We ran PET-OMAD-S (machine-learned potential) on CdSbSnCl (space group Pmmn) and found that its formation energy per atom is -0.30 eV/atom.
We ran PBE+D3(BJ) on NbWS2Se2 (space group P3m1) and found that its formation energy per atom is -0.86 eV/atom.
When TiVO4 (space group I-4m2) is calculated with PW91 (remark: doubtful: it includes the strain energy of another functional's geometry), the formation energy per atom is -2.80 eV/atom.
We ran PET-OMat-S (machine-learned potential) on Heusler ZrCu2Al and found that its formation energy per atom is -0.36 eV/atom.
When Ti2WVO8 (space group Cmmm) is calculated with PBEsol (remark: not the ground state), the formation energy per atom is -2.66 eV/atom.
When ZnO (space group P42/mnm) is calculated with r2SCAN (remark: doubtful: it includes the strain energy of another functional's geometry), the formation energy per atom is -1.63 eV/atom. When ZnO (P63mc) is measured, the formation enthalpy is -348.28 kJ/mol (298.15 K).
We ran PET-OMat-S (machine-learned potential) on TiSiC2 (space group P6_3mc) and found that its formation energy per atom is -0.11 eV/atom.
When EuIrGe (space group Pnma) is calculated with PBE+U, the formation energy per atom is -0.56 eV/atom.
When VTaC2 (space group P4/mmm) is calculated with r²SCAN+rVV10, the formation energy per atom is -0.63 eV/atom.
When AgAlSSe (space group Cc) is calculated with PBEsol, the formation energy per atom is -0.66 eV/atom.
We ran PET-MAD-S 1.6 (machine-learned potential) on Sc5Al3N8 (space group P-6m2) (P-6m2 ordered phase, 25% dissimilar pairs) and found that its formation energy per atom is -1.81 eV/atom.
We ran vdW-DF-C09 on KLaFeTaO6 (space group F-43m) (remark: doubtful: it includes the strain energy of another functional's geometry) and found that its formation energy per atom is -2.76 eV/atom.
We ran PBE on Ir3Al (space group P-3m1) and found that its formation energy per atom is -0.31 eV/atom.
When Zn4Co6O13 (space group Fmm2) is calculated with PBE+U, the formation energy per atom is -1.33 eV/atom.
When PbZn2Ge2 (space group I4/mmm) is calculated with SevenNet-0 (machine-learned potential), the formation energy per atom is 0.09 eV/atom.
When RhPtCo3Al10 (space group Pm) is calculated with MACE-MPA-0 (machine-learned potential), the formation energy per atom is -0.53 eV/atom.